1. Si dangling bond back-bonded to one Ge, one O and one Si near the interface of HfO2/SiO2 on Si0.75Ge0.25(001) pseudomorphically strained to Si, 0.6 Å into the Si0.75Ge0.25 from interface 1, the upper (001) face of Si0.75Ge0.25 against SiO2, total charge 0, reaction: Si• + HF → Si-F + H: HISS (remark: one path at one site in one model; the released atom ends up bonded, not free; an end point may not be fully relaxed; the reactants have a lower arrangement; not checked against measurements) forward energy barrier 1.18 eV, ΔE_rxn -0.84 eV
2. nickel monoaluminide in Pm-3m, cubic, H trapped at a vacancy of Ni, H adjacent to 1 Ni, relative to the vacancy-free host and H2 gas, pure Ni as reservoir for the removed Ni: RPBE on rescaled r²SCAN geometries (remark: not checked against measurements) solution energy E_sol excluding zero-point energy 1.56 eV, zero-point-corrected dissolution energy (zero-point term from r²SCAN) 1.62 eV